DFT results

| compound | symmetry | case | functional | remark | result | measured |
|---|---|---|---|---|---|---|
| B2 nickel monoaluminide | - | at 3 GPa | BLYP | without LO-TO splitting | highest zone-center phonon 262 cm⁻¹ | - |
| GaAlN2 | #26 | -3% uniaxial strain along [010] | GGA-PBEsol | - | longest distance from Ga to its first shell of neighbours 1.956 Å; mean transverse strain 0.770 % | - |
| Ba2ZrPbO6 | #123 | +1% biaxial strain in the (110) plane, other dimensions held | vdW-DF-C09 | - | energy relative to the unstrained cell 3.204 meV/atom; mean in-plane stress, positive in tension 3.222 GPa | - |
| Sn2SSe3 | #12 | +1% biaxial strain in the (100) plane | PBE+D3(BJ) | - | longest distance from Se to its first shell of neighbours 2.745 Å; strain normal to the (100) plane -1.159 % | - |
| rock-salt InAs | Fm-3m | - | r²SCAN | - | density of states within about 0.2 eV of the Fermi level 0.538 states/eV per atom; mean Fermi velocity 7.925 10⁵ m/s; shear modulus (Hill average) 32.36 GPa; Young's modulus (Hill average) 84.49 GPa; elastic constant C11 148.8 GPa; elastic constant C12 34.19 GPa | InAs (F-43m): shear modulus = 30.5 GPa (isotropic average), Young's modulus = 74 GPa |
| TaPb2CGe2 | #156 | - | GGA-PBEsol | - | volume 22.3 Å³ per atom | - |
| Ag2PdBr4 | #123 | on the lattice of K2PdBr4 | GGA-PBEsol | doubtful | mean electronic relative permittivity 4.802; long-wavelength refractive index (mean over directions) 2.191 | - |
| In2AlSb2As | Imm2 | on the lattice of In2GaSb2As | GGA-PBEsol | - | mean distance to the nearest neighbour 2.612 Å; mean distance from the Al site to its 4 nearest neighbours 2.597 Å | - |